DFT results

SrCa<sub>2</sub>LaPd (P4/mmm) was studied in r²SCAN, where its mean atoms-in-molecules (AIM) charge on Sr equals 0.72 e, its mean atoms-in-molecules (AIM) charge on Ca equals 1.15 e, its mean atoms-in-molecules (AIM) charge on La equals -0.06 e and its mean atoms-in-molecules (AIM) charge on Pd equals -2.96 e.
Within r²SCAN, HfTiMoCu (P4mm) is found to have an elastic tensor component C<sub>11</sub> of 230 GPa, an elastic tensor component C<sub>12</sub> of 129 GPa, an elastic tensor component C<sub>13</sub> of 102 GPa, an elastic tensor component C<sub>33</sub> of 204 GPa, an elastic tensor component C<sub>44</sub> of 41.9 GPa and an elastic tensor component C<sub>66</sub> of 42.3 GPa.
TlPbVO5 (C2/c) was studied in r²SCAN, where its magnitude of the V quadrupole coupling constant equals 1.42 MHz and its max. NQR freq. (V) equals 0.302 MHz.
Rb<sub>2</sub>GeCl<sub>4</sub>F<sub>2</sub> (C2/m) was studied in r²SCAN+rVV10 shifted to the HSE06 gap, where its direct-transition absorption onset at α = 1 × 10⁴ cm⁻¹ equals 5.16 eV, its calculated offset of the absorption onset above the band gap equals 0.65 eV, its direct-transition absorption onset at α = 10 × 10⁴ cm⁻¹ equals 5.73 eV, its linear absorption coefficient (direct transitions, 589 nm) equals 0.00 per μm and its theoretical maximum power conversion efficiency of a 0.5 μm thick solar cell from direct absorption equals 0.0 %.
Within r²SCAN, RbAtF<sub>2</sub> (R-3m) is found to have an E<sub>form</sub> of -2.02 eV per atom.
C<sub>12</sub>H<sub>9</sub>GdN<sub>2</sub>O<sub>8</sub> (Cc) was studied in r²SCAN+rVV10, where its incompressibility equals 26 GPa.
SrAg<sub>3</sub>Ge (I4mm) was studied in r²SCAN, where its volume per atom equals 22.6 Å3/atom.
SrHgI<sub>2</sub> (R-3m) was studied in r²SCAN+rVV10 shifted to the HSE06 gap, where its refractive index n (λ → ∞) equals 1.97, its ε<sub>inf</sub> equals 3.88, its n at 589 nm equals 2.04, its optical birefringence (λ → ∞) equals 0.032, its refractive-index anisotropy at 589 nm equals 0.041 and its reciprocal dispersive power equals 18.
BaMnSe<sub>2</sub> (P2<sub>1</sub>/c) was studied in r²SCAN+rVV10, where its electron band mass equals 1.70 m₀.
Within r²SCAN, hexagonal diamond elemental tin is found to have an imaginary dielectric function ε<sub>2</sub> (interband only) at 3 eV of 21 and an imaginary dielectric function ε<sub>2</sub> (interband only) at 5 eV of 6.7.
Ba<sub>2</sub>PuHfN<sub>4</sub> (P4mm) was studied in r²SCAN, where its basal-plane hole effective mass equals 3.3 m₀.
C3H6N4O3 (C2/c) was studied in r²SCAN+rVV10, where its E_above_hull equals 5 meV/atom, its E<sub>coh</sub> equals 4.70 eV per atom and its density ρ equals 1.87 g/cm³.
Within r²SCAN, Ca<sub>2</sub>GeSi<sub>2</sub> (C2/m) is found to have an E<sub>form</sub> of -0.47 eV per atom.
Within r²SCAN, ordered Hf<sub>0.5</sub>Zr<sub>0.5</sub>V<sub>2</sub> (F222) is found to have a volume scaling exponent of the magnetic moment of 3.50 and a bulk modulus (K) of 112 GPa.
UY$_3$K$_4$Te$_8$ (#166) was studied in r²SCAN+rVV10, where its VB effective density of states at 300 K equals 2.5e+20 cm⁻³, its energy separation to the next valence band of the same spin equals 0.00 eV and its separation of the valence-band edges of the two spin channels equals 1.26 eV.
Within r²SCAN+U, Li4Ni3Mn(PO4)4 (Pm) is found to have a μ<sub>0M</sub> of 0.12 T.